Crystal	Symmetry	Functional	Result	lab value
ZnSe	R3m, #160	HSE06	θD from the mean sound velocity 275.0 K	ZnSe (F-43m): Debye temperature 275 K (low-temperature limit)
CaMgPt4	F-43m, #216	PBEsol	mass density 13.25 g/cm^3; average nearest-neighbor distance ⟨dNN⟩ 2.803 angstrom; unit-cell edge length a 7.509 angstrom; mean bond length between the Pt site and its 6 nearest neighbours 2.655 angstrom	-